Simulation summary

| Compound | Case | Method | Remark | Change in defect formation energy at +2% biaxial strain in the (001) plane for charge state 0 [meV] |
|---|---|---|---|---|
| 4H-SiC | vacancy-nitrogen pair (V(C)–N(C)), most stable configuration of each charge state | hybrid DFT (HSE06) | a charge isn't stable at this strain; not checked against measurements | 509 |